DFT results

Crystal  System  Theory  Remark  Result
amorphous HfO2 with 6.7 OH/nm²  reaction C3H9OSi* + H2O → C3H10OSi + OH* at a full inhibitor layer of methoxytrimethylsilane (bound by SiMe3(OMe) + H* → SiC3H9* + CH4O; 2.5 per nm²), cell footprint 1.19 nm²  ωB97M-V//r2SCAN+rVV10  r2SCAN+rVV10 missed its lab check on layers' densities and losses; one patch of a glass that a learned potential made  transition-state energy relative to the adsorbed state 1.17 eV; apparent activation energy relative to the separated reactants 0.15 eV; ΔE_rxn (separated reactants → adsorbed products) -0.11 eV; energy of the separated products relative to the separated reactants 0.55 eV; E_des of the gaseous product 0.66 eV
isolated neutral Co–Hg diatomic system  lowest electronic state found, relative to the separated-atom limit  scalar-relativistic CCSD(T)  not checked against measurements  interatomic potential energy U(r) at r = 2 Å 2.525 eV; interatomic potential energy U(r) at r = 2.2 Å 1.042 eV; interatomic potential energy U(r) at r = 2.4 Å 0.513 eV